Calculated properties

gaseous AsH2, name: arsenic dihydride
functional: CCSD(T)//ωB97X-D3(BJ)
remark: not checked against measurements
vertical ionization potential: 9.34 eV
E(neutral) − E(anion) with both at the neutral equilibrium geometry: 1.20 eV
EA (adiabatic): 1.22 eV
vertical detachment energy (VDE) of the anion: 1.20 eV

Mo [#229], Hf solute substituting for Mo at the screw dislocation with Burgers vector 1/2⟨111⟩, b = 1/2⟨111⟩, line direction ⟨111⟩, defect spacing of 8.1 Å along the line
functional: DFT (PBEsol)
nearest-neighbor distance of Hf in the bulk: 2.76 Å
Löwdin charge of Hf in the bulk: -0.17 e

initially bare a-HfO2 with 7.5 HCl adsorbed per nm², surface unit cell of 1.20 nm²
functional: r2SCAN+rVV10
remark: a rebuilt layer, which a real surface needn't reach; one patch of a glass that a learned potential made
average Bader charge on added Cl atoms coordinated to 2 Hf: -0.70 e
mean length of the Cl-Hf bonds formed by added Cl with Hf coordination number 2: 2.641 Å

O vacancy with added 2 H near the interface of Si4O5N2 on Si(001), depth in a-Si4O5N2 = 0.3 Å, relative to interface 1
functional: HISS
remark: one site in one model; one charge is only metastable; the passivant doesn't stay bonded at the defect; the same calculation in HSE06 missed its lab check
+2/0 trap level above the silicon valence band edge: -0.60 eV
+1/0 trap level above the silicon valence band edge: -1.47 eV

gaseous SiEt⁻, triplet, anion of: ethylsilicon
functional: r2SCAN-D4//ωB97X-D3(BJ)
remark: the singlet is spin-contaminated, so the true gap is probably about twice this
S–T gap E_singlet − E_triplet (without ZPVE): 0.16 eV

the reaction Al(N(CH3)2)3I* → Al(N(CH3)2)3* + I* on Al-terminated γ-TiAl(110)
functional: rev-vdW-DF2
remark: this method missed its lab check
transition-state energy relative to the adsorbed reactant: 0.84 eV

gas-phase reaction Al(N(CH3)2)2Cl → Al(N(CH3)2)(CH3N)Cl + CH3
functional: a collision-limit estimate on r2SCAN-D4//PBE0-D3(BJ) with Lindemann falloff
remark: not checked against measurements
log10(k_max / s⁻¹) at 300 °C in 100 Pa N2, with k_max an upper bound on the rate constant: -9.8

rock salt Ga0.75Sc0.25N with O on 6.25% of the anion sites and compensating vacancies on 2.08% of the cation sites, stress-free, one quasi-random Ga35Sc12N45O3 cell
functional: HSE06 on r2SCAN+rVV10 geometries
remark: the same calculation in r2SCAN+rVV10 missed its lab check
relative energy with respect to the wurtzite phase: 491.0 meV per formula unit